First-principles data

Within r²SCAN+rVV10, monoclinic MoO<sub>2</sub> (100) covered by LaB<sub>6</sub> (111) is found to have a separation work of 1.88 J m-2, a shortest interatomic distance across the interface of 1.47 Å and a contact potential difference of -0.355 eV.
hexagonal NbN (10-10) on top of SrAl<sub>4</sub>O<sub>7</sub> (100) was studied in r²SCAN+rVV10 with HSE06 band edges (remark: this method failed a lab check: a barrier's change between two metals on one substrate), where its Schottky barrier Φ<sub>n</sub> equals 2.22 eV and its Schottky barrier Φ<sub>p</sub> equals 3.37 eV.